Simulation summary

When R-3m Y2C(0001) on P63mc AlN(0001)A is calculated with r2SCAN+rVV10, the shortest film–substrate distance is 2.25 angstrom and the interfacial dipole is -1.06 eV.